Calculated properties

Q: What does mBEEF give for the point defect Cd_Ca (next to 3 Ca, 1 Mg and 12 Pd) in Ca₃MgPd₈ [R3m] (1/12 substitution) (remark: doubtful)?
A: The density of states within about 0.4 eV of the Fermi energy is 0.576 states/eV per atom.

Q: What does r2SCAN meta-GGA give for the point defect Cl_N (6-fold site) in Ca₃Ta₃WN₈ [R-3m] (1/16 substitution) (remark: doubtful: the average over energy may be far from the value at the Fermi level itself, and can even change the other way)?
A: The density of states within about 0.4 eV of the Fermi energy is 0.373 states/eV per atom.

Q: What does DFT (PBEsol) give for the neutral point defect V_Ir in HfIr₂Zn [Fm-3m] (32 atoms/cell)?
A: The density of states within about 0.4 eV of the Fermi energy is 0.258 states/eV per atom.

Q: What does rVV10 give for ZrTiN [Pmmn]?
A: The density of states within about 0.4 eV of the Fermi energy is 0.713 states/eV per atom.

Task: estimate the HSE06 hybrid DFT result for the point defect S_O in Ru₄Cu₃O₁₂ [Im-3] (1/24 substitution).
Answer: density of states within about 0.4 eV of the Fermi energy 0.152 states/eV per atom

Task: estimate the OFR2 result for the point defect Sr_Ba in BaPtAuAs₂ [Cmme] (1/6 substitution).
Answer: density of states within about 0.4 eV of the Fermi energy 0.301 states/eV per atom

Task: estimate the r2SCAN meta-GGA result for LiSr₂Fe₂N₃ [C2/c].
Answer: density of states within about 0.4 eV of the Fermi energy 0.094 states/eV per atom and largest atomic spin magnetic moment 2.484 μB

Q: What does HSEsol give for the neutral point defect V_Y (3-fold site) in Y₈Ge₅S [I-4] (28 atoms/cell)?
A: The density of states within about 0.4 eV of the Fermi energy is 0.398 states/eV per atom.

Task: estimate the r2SCAN meta-GGA result for the point defect P_As in YZrAs [P4/nmm] (1/8 substitution).
Answer: density of states within about 0.4 eV of the Fermi energy 0.724 states/eV per atom

Q: What does r2SCAN meta-GGA give for the neutral point defect Sn_Mg (next to 7 Mg and 5 Sn) in Mg₄Sn₃ [Immm] (35 atoms/cell)?
A: The density of states within about 0.4 eV of the Fermi energy is 0.389 states/eV per atom.

Q: What does DFT (PBEsol) give for Fe substituting for Pt in L12 PtNi3 [Pm-3m] (1 in 8)?
A: The density of states within about 0.4 eV of the Fermi energy is 1.439 states/eV per atom, the spin polarization P close to the Fermi level is -49.70 %, the net magnetic moment of the simulation cell (spin only) is 21.25 μB and the largest atomic spin magnetic moment is 2.896 μB.

Task: estimate the BEEF-vdW result for Zr₃Ti₃N [P1].
Answer: density of states within about 0.4 eV of the Fermi energy 1.130 states/eV per atom and alloy formation enthalpy from the P-31m parent compounds Zr₆N and Ti₆N 40.58 meV/atom